Crystal & Symmetry & System & Method & Remark & net spin magnetization integrated over the cell [μ_B] & Maximum site-projected spin moment [μ_B] \\
\hline
rhombohedral In2PSb & #160 & neutral V_Sb center (site 1 of 2), 32-atom cell & r²SCAN+rVV10 & doubtful & 0.333 & 0.035 \\
monoclinic SnSiO4 & #4 & Cl_O center (site 3 of 8), 1 in 16 & DFT (PBEsol) & doubtful & 0.398 & 0.040 \\